{"compound": "rhombohedral SbSiTe3", "space_group": "R-3, #148", "method": "r2SCAN+rVV10, harmonic", "lowest cell-doubling phonon frequency (r2SCAN, negative if imaginary) [cm-1]": 19, "highest Γ-point phonon frequency without LO-TO splitting (r2SCAN) [cm-1]": 497, "lowest zone-centre optical mode frequency calculated with r2SCAN (negative if imaginary) [cm-1]": 40, "r²SCAN mean phonon frequency [cm-1]": 139, "ZPVE (r²SCAN) [meV per atom]": 25.8, "upper-to-lower edge frequency ratio of the lowest phonon band gap (r2SCAN, 1 if no gap)": 1.48}
{"compound": "Cs2Se", "space_group": "Pnma", "method": "r²SCAN", "calculated Kane energy at the minimum direct band gap [eV]": 0.00}
{"compound": "Ag3GeO4", "space_group": "P-1", "method": "r²SCAN", "compression modulus [GPa]": 54}
{"compound": "orthorhombic CaLu2O4", "space_group": "Pnma, #62", "method": "AMSET without the carriers' screening of phonons (r2SCAN's bands fitted to HSE06's, with spin-orbit coupling)", "AMSET electron drift mobility at T = 900 K [cm²/(V s)]": 2, "maximum n-type power factor at 900 K (AMSET) [μW/(cm K²)]": 1.8, "n-type Seebeck coefficient S (10¹⁹ cm⁻³, 900 K, AMSET) [μV/K]": -393, "peak n-type ZT at 900 K with an assumed lattice thermal conductivity": 0.14, "second-best-axis μn at 900 K computed with AMSET [cm²/(V s)]": 2, "polar optical phonon scattering rate of electrons in the pure crystal at 900 K [per ps]": 852.3}
{"compound": "monoclinic BrCdS2Sb", "space_group": "C2/m, #12", "method": "r2SCAN+rVV10", "lattice thermal conductivity along the a axis at 300 K from the Boltzmann transport equation with r2SCAN [W/m-K]": 0.75, "κph(300 K) parallel to b from the Peierls–Boltzmann equation at the r²SCAN level [W/m-K]": 1.65, "c-axis lattice thermal conductivity at 300 K from the Boltzmann transport equation with r2SCAN [W/m-K]": 0.70, "κ-weighted median phonon MFP (r2SCAN, BTE, 300 K) [nm]": 8.0, "direction-averaged phonon thermal conductivity of the isotopically pure crystal at 300 K from the Boltzmann transport equation with r2SCAN [W/m-K]": 1.04, "four-phonon contribution to the total scattering rate of heat-carrying phonons at 300 K (BTE, r2SCAN) [%]": 15.3}
{"compound": "α-Cu3O8V2", "space_group": "P-1, #2", "method": "r2SCAN+U", "phonon mean free path at 50% cumulative lattice thermal conductivity at 300 K (BTE, r2SCAN+U) [nm]": 7.0, "four-phonon scattering fraction for heat-carrying modes at 300 K from the Boltzmann transport equation with r2SCAN+U [%]": 22.0}
{"compound": "tetragonal Cs2I4Pt", "space_group": "P4/mmm, #123", "method": "G₀W₀@r2SCAN (with r2SCAN's spin-orbit coupling added)", "smallest direct bandgap in single-shot GW (G₀W₀) with spin–orbit effects [eV]": 3.07, "calculated difference between the direct and fundamental band gaps (G0W0+SOC) [eV]": 0.00}
{"compound": "rhombohedral Ga10MgO16", "space_group": "R3m, #160", "method": "Boltzmann equation in r2SCAN", "coherence fraction κC/(κP + κC) at 300 K from r2SCAN BTE calculations [%]": 7.67, "max/min LTC anisotropy at 300 K (DFT-r2SCAN + BTE)": 1.08, "worst-direction phonon thermal conductivity kph at 300 K (Boltzmann transport, r2SCAN) [W/m-K]": 12.63, "r2SCAN BTE mode-averaged phonon linewidth normalized by frequency at 300 K [%]": 1.65, "r2SCAN direction-averaged lattice thermal conductivity κL at 300 K [W/m-K]": 13.0}
{"compound": "ilmenite NiO3Ti", "method": "Boltzmann equation in r2SCAN+U", "proportion of κ_lat due to intermode phonon tunnelling at 300 K (Boltzmann transport, r²SCAN+U) [%]": 4.00, "mode-averaged phonon linewidth normalized by frequency at 300 K in r2SCAN with a Hubbard U correction [%]": 2.0}
{"compound": "orthorhombic Ag2Ga9Mg3", "space_group": "Immm, #71", "method": "r²SCAN", "average volume per atom [Å3/atom]": 18}
{"compound": "CaFe2O4-type In2O4Sr", "method": "strained cells' levels (r2SCAN, without spin-orbit coupling)", "electron deformation potential [eV]": 5.4}
{"compound": "cubic BeHg3Te4", "space_group": "P-43m, #215", "system": "(110)-oriented surface", "method": "r²SCAN", "specific surface energy [J/m²]": 0.2}
{"compound": "Ti3SiN2", "space_group": "P63/mmc", "method": "phonons alone in r2SCAN, at 300 K", "r2SCAN electron mean free path at 300 K, including any spin-orbit correction [nm]": 3.5, "ρph(300 K) from r2SCAN with any SOC correction [uOhm cm]": 52.74}
{"compound": "orthorhombic Ag4Se4Sn", "space_group": "Cmcm, #63", "method": "r2SCAN+rVV10", "magnetic moment per atom [μB per atom]": 0.0}
{"compound": "monoclinic Au2S2Sb", "space_group": "C2/m, #12", "method": "AMSET (on HSE06's bands)", "μe in the photodiode [cm²/(V s)]": 109.0, "μp in the photodiode [cm²/(V s)]": 28.5}
{"compound": "tetragonal Ge3V5", "space_group": "I4/mcm, #140", "method": "r²SCAN", "largest atom-resolved magnetic moment [μ_B]": 1.05, "μ0M [T]": 0.00, "absolute DOS spin polarization at EF [%]": 0.00, "magnetic energy difference ΔE = E_other − EFM (lowest-energy other order) [meV per magnetic atom]": -20}
{"compound": "tetragonal HgMg6MnO8", "space_group": "P4/mmm, #123", "system": "temperature: 300, grain: 20, mass of: Hg, mass: 65.4", "method": "Boltzmann equation in r2SCAN+U, with Hg's mass set to 65.4", "remark": "without scattering by spins", "lattice thermal conductivity along the b axis at 300 K (BTE, r2SCAN+U) with the atomic mass of one element modified [W/m-K]": 5.54, "lattice thermal conductivity along the c axis at 300 K (BTE, r2SCAN+U, one element's mass altered) [W/m-K]": 4.14, "directionally averaged κL (300 K, 20 nm grains, r²SCAN+U phonon BTE, one element's mass modified) [W/m-K]": 3.13}
{"compound": "hexagonal Ga2NaPt3", "space_group": "P6/mmm, #191", "method": "r²SCAN", "magnetic moment per atom [μB per atom]": 0.0}
{"compound": "monoclinic Bi3SbTe6", "space_group": "P21/m, #11", "method": "r²SCAN", "G-modulus [GPa]": 7, "E-modulus [GPa]": 20}
{"compound": "KCu2TaSe4", "space_group": "Ama2", "method": "HSE", "calculated smallest valence-to-conduction band separation at the same k-point [eV]": 2.57, "calculated SOC-corrected band gap [eV]": 2.53}
{"compound": "orthorhombic Hg2S3Zn", "space_group": "Cmc21, #36", "method": "r²SCAN", "mean sound velocity (Debye average) [km s⁻¹]": 1.96, "highest acoustic velocity v_max over all propagation directions [km s⁻¹]": 4.05, "slowest speed of sound in any crystal direction [km s⁻¹]": 1.59, "polycrystalline specific acoustic impedance ρv_L [MRayl]": 24.5, "amorphous limit of the lattice thermal conductivity at 300 K from the Cahill model [W/m-K]": 0.47}
{"compound": "triclinic Li3Nb3O12Te", "space_group": "P1, #1", "method": "r2SCAN, of the electrons alone, at long wavelengths", "double refraction": 0.023, "real part of the refractive index": 2.211}
{"compound": "tetragonal N5Ta4", "space_group": "I4/m, #87", "method": "the Boltzmann equation for a metal (on r2SCAN's electron-phonon coupling, with PBEsol's spin-orbit correction)", "electron mean free path at 300 K [nm]": 3.0, "phonon contribution to the electrical resistivity at 300 K [uOhm cm]": 80.07, "electrical resistivity of a square nanowire 8 nm wide at 300 K (r2SCAN, with any SOC correction) [uOhm cm]": 54.4, "electron Drude lifetime τD at T = 300 K from r2SCAN, with spin–orbit correction if any [fs]": 2.2, "resistivity anisotropy ρ_max/ρ_min (r2SCAN, with any spin-orbit correction)": 2.43, "electrical resistivity due to phonon scattering at 300 K in the direction of highest conductivity (r²SCAN plus any spin-orbit coupling correction) [uOhm cm]": 48.69}
{"compound": "cubic Mo3NZn2", "space_group": "P4132, #213", "system": "(221)-oriented surface", "method": "r²SCAN", "specific surface energy [J/m²]": 2.2}